Computed values

r2SCAN+rVV10 run on Sc-substituted wurtzite AlN (50% cation-site substitution), (0001) layer biaxially strained by -1%, one Al24Sc24N48 quasirandom cell, no configurational averaging (remark: this method missed its lab check) finished: optical permittivity perpendicular to c = 5.32, optical permittivity along c = 5.64
r2SCAN+rVV10 run on wurtzite-structure AlN containing 16.7 at.% calcium and 16.7 at.% titanium relative to total cations, (0001) layer biaxially strained by +1%, one Al32Ca8Ti8N48 quasirandom cell, no configurational averaging (remark: this method missed its lab check) finished: optical permittivity perpendicular to c = 5.19, optical permittivity along c = 5.38
PBEsol run on wurtzite-structure GaN containing 8.33 at.% magnesium and 8.33 at.% zirconium relative to total cations, (0001) layer biaxially strained by 0%, one Ga40Mg4Zr4N48 quasirandom cell, no configurational averaging (remark: the same calculation in r2SCAN+rVV10 missed its lab check) finished: optical permittivity perpendicular to c = 6.10, optical permittivity along c = 6.31
PBEsol run on wurtzite Al0.75Sc0.25N with O on 6.25% of the anion sites and compensating vacancies on 2.08% of the cation sites, (0001) film at +1% biaxial strain, one quasi-random Al35Sc12N45O3 cell (remark: the same calculation in r2SCAN+rVV10 missed its lab check) finished: optical permittivity perpendicular to c = 5.07, optical permittivity along c = 5.29
LDA run on wurtzite AlN with Zn on 16.7% of the cation sites and Hf on 16.7% of the cation sites, (0001) film at +3% biaxial strain, one quasi-random Al32Zn8Hf8N48 cell (remark: the same calculation in r2SCAN+rVV10 missed its lab check) finished: optical permittivity perpendicular to c = 5.52, optical permittivity along c = 5.82
HSE06 run on wurtzite Al0.67Sc0.33N with Be on 6.25% of the cation sites and compensating vacancies on 2.08% of the N sites, zero pressure, one Al29Sc16Be3N47 SQS (remark: the same calculation in r2SCAN+rVV10 missed its lab check) finished: optical permittivity perpendicular to c = 4.75, optical permittivity along c = 4.98
r2SCAN+rVV10 run on Gd-substituted wurtzite Al0.83Sc0.17N (16.7% cation-site substitution), zero pressure, one Al32Sc8Gd8N48 SQS (remark: this method missed its lab check) finished: optical permittivity perpendicular to c = 5.22, optical permittivity along c = 5.34
r2SCAN+rVV10 run on Dy-substituted wurtzite GaN (16.7% cation-site substitution), zero pressure, one Ga40Dy8N48 SQS (remark: this method missed its lab check) finished: optical permittivity perpendicular to c = 5.80, optical permittivity along c = 5.91
LDA run on wurtzite GaN with Y on 8.33% of the cation sites, (0001) film at +2% biaxial strain, one quasi-random Ga44Y4N48 cell (remark: the same calculation in r2SCAN+rVV10 missed its lab check) finished: optical permittivity perpendicular to c = 6.07, optical permittivity along c = 6.10
r2SCAN run on wurtzite AlN with Lu on 33.3% of the cation sites, (0001) film at +3% biaxial strain, one quasi-random Al32Lu16N48 cell (remark: the same calculation in r2SCAN+rVV10 missed its lab check) finished: optical permittivity perpendicular to c = 5.03, optical permittivity along c = 5.25
LDA run on wurtzite-structure Al0.67Sc0.33N containing 2.08 at.% magnesium and 2.08 at.% hafnium relative to total cations, zero pressure, one Al30Sc16HfMgN48 SQS (remark: the same calculation in r2SCAN+rVV10 missed its lab check) finished: optical permittivity perpendicular to c = 5.42, optical permittivity along c = 5.75
r2SCAN run on Mg-substituted wurtzite ZnO (16.7% cation-site substitution), (0001) layer biaxially strained by 0%, one Zn40Mg8O48 quasirandom cell, no configurational averaging (remark: the same calculation in r2SCAN+rVV10 missed its lab check) finished: optical permittivity perpendicular to c = 3.93, optical permittivity along c = 4.00
LDA run on Y-substituted wurtzite Al0.75Sc0.25N (16.7% cation-site substitution), (0001) layer biaxially strained by -1%, one Al28Sc12Y8N48 quasirandom cell, no configurational averaging (remark: the same calculation in r2SCAN+rVV10 missed its lab check) finished: optical permittivity perpendicular to c = 5.68, optical permittivity along c = 5.89
LDA run on wurtzite-structure GaN containing 16.7 at.% calcium and 16.7 at.% silicon relative to total cations, (0001) layer biaxially strained by +2%, one Ga32Ca8Si8N48 quasirandom cell, no configurational averaging (remark: the same calculation in r2SCAN+rVV10 missed its lab check) finished: optical permittivity perpendicular to c = 5.81, optical permittivity along c = 5.81
PBEsol run on wurtzite-structure AlN containing 12.5 at.% magnesium and 4.17 at.% molybdenum relative to total cations, zero pressure, one Al40Mg6Mo2N48 SQS (remark: the same calculation in r2SCAN+rVV10 missed its lab check) finished: optical permittivity perpendicular to c = 5.15, optical permittivity along c = 5.69
LDA run on Nd-substituted wurtzite AlN (33.3% cation-site substitution), zero pressure, one Al32Nd16N48 SQS (remark: the same calculation in r2SCAN+rVV10 missed its lab check) finished: optical permittivity perpendicular to c = 6.35, optical permittivity along c = 6.30
HSE06 run on wurtzite-structure GaN containing 16.7 at.% zinc and 16.7 at.% hafnium relative to total cations, zero pressure, one Ga32Zn8Hf8N48 SQS (remark: the same calculation in r2SCAN+rVV10 missed its lab check) finished: optical permittivity perpendicular to c = 5.48, optical permittivity along c = 5.65
HSE06 run on B4 Al0.75Sc0.25N with 4.17% cation deficiency and 4.17% nitrogen deficiency in the form of charge-compensating vacancies, zero pressure, one Al34Sc12N46 SQS (remark: the same calculation in r2SCAN+rVV10 missed its lab check) finished: optical permittivity perpendicular to c = 4.56, optical permittivity along c = 4.71
LDA run on wurtzite Ga0.75Sc0.25N with Gd on 12.5% of the cation sites, stress-free, one quasi-random Ga30Sc12Gd6N48 cell (remark: the same calculation in r2SCAN+rVV10 missed its lab check) finished: optical permittivity perpendicular to c = 6.43, optical permittivity along c = 6.63
PBEsol run on wurtzite-structure AlN containing 25 at.% magnesium and 12.5 at.% tantalum relative to total cations, (0001) layer biaxially strained by +3%, one Al30Mg12Ta6N48 quasirandom cell, no configurational averaging (remark: the same calculation in r2SCAN+rVV10 missed its lab check) finished: optical permittivity perpendicular to c = 5.28, optical permittivity along c = 5.80
LDA run on Ti-substituted wurtzite Al0.75Sc0.25N (cation-site fraction 12.5%) with compensating cation vacancies (cation-site fraction 4.17%), zero pressure, one Al28Sc12Ti6N48 SQS (remark: the same calculation in r2SCAN+rVV10 missed its lab check) finished: optical permittivity perpendicular to c = 5.93, optical permittivity along c = 6.53
r2SCAN run on wurtzite GaN with In on 16.7% of the cation sites, (0001) film at -1% biaxial strain, one quasi-random Ga40In8N48 cell (remark: the same calculation in r2SCAN+rVV10 missed its lab check) finished: optical permittivity perpendicular to c = 5.63, optical permittivity along c = 5.89
r2SCAN run on wurtzite-structure AlN containing 25 at.% zinc and 12.5 at.% tantalum relative to total cations, zero pressure, one Al30Zn12Ta6N48 SQS (remark: the same calculation in r2SCAN+rVV10 missed its lab check) finished: optical permittivity perpendicular to c = 5.15, optical permittivity along c = 5.55
r2SCAN+rVV10 run on AlN in the B4 (wurtzite) structure, (0001) film, equibiaxial strain +1% (tensile positive) (remark: this method missed its lab check) finished: optical permittivity perpendicular to c = 4.22, optical permittivity along c = 4.39